Calculations on CaIn$_2$PbI$_3$Br$_3$ in P1, #1 with r²SCAN yield a formation energy of -1.25 eV/atom.